| Formula | Symmetry | System | Functional | Remark | Average length of the zirconium–oxygen bonds in this structure [Å] | Average length of the manganese–oxygen bonds in this structure [Å] |
|---|---|---|---|---|---|---|
| Mn$_{0.375}$Zr$_{0.625}$O$_{2}$ | P2$_{1}$/c, No. 14 | random alloy | r2SCAN | The cell didn't keep the structure that is given, since its atoms lie 0.29 Å (rms) from their sites, so its values are those of a distorted form | 2.12 | 1.92 |